Computed values

Calculations on the neutral point defect V_Si (next to 1 Ge, 4 Si, 1 Ta and 4 W) in TaWGeSi3 [P4mm, tetragonal] (24-atom cell, μ_i = μ_i(pure element)) with HSE06 (remark: doubtful: it includes the strain energy of another functional's geometry) yield a defect formation energy of 3.38 eV. With PBEsol, we obtain for the point defect Ni_Fe in FeRh4Si2 [R-3m, rhombohedral] (substitution level 1/4) a density of states within about 0.4 eV of the Fermi level of 0.587 states/eV per atom, a spin polarisation near the Fermi level of -28.95 %, a net spin moment of the cell of 12.96 μB and a largest spin moment on one atom of 3.084 μB. Calculations on La6As2SbBi3 [C2/m, monoclinic] with BEEF-vdW yield a density of states within about 0.4 eV of the Fermi level of 0.217 states/eV per atom. Calculations on the neutral point defect V_Pt in Fe4Co3PtNi2 [Amm2, orthorhombic] (supercell size: 50 atoms) with PBEsol yield a density of states within about 0.4 eV of the Fermi level of 1.117 states/eV per atom, a spin polarisation near the Fermi level of -32.33 %, a net spin moment of the cell of 83.5 μB and a largest spin moment on one atom of 2.748 μB. With HSE12s, we obtain for Sc8As3Se4 [C2/m, monoclinic] a density of states within about 0.4 eV of the Fermi level of 0.370 states/eV per atom. With PBEsol, we obtain for Mn3Fe4Co2Ni(110) [Pmmm, orthorhombic] (slab thickness = 8.0 Å) (remark: doubtful) a density of states within about 0.2 eV of the Fermi level of 1.370 states/eV per atom, a spin polarisation near the Fermi level of -10.19 % and a largest spin moment on one atom of 2.628 μB. With LDA, we obtain for Hf2NbC3(001) [I4/mmm, tetragonal] (slab thickness = 20.4 Å) a density of states within about 0.2 eV of the Fermi level of 0.234 states/eV per atom. With PBEsol, we obtain for the point defect Ga_Al in Sr3Al2Sn4 [C2/m, monoclinic] (substitution level 1/6) a density of states within about 0.4 eV of the Fermi level of 0.268 states/eV per atom.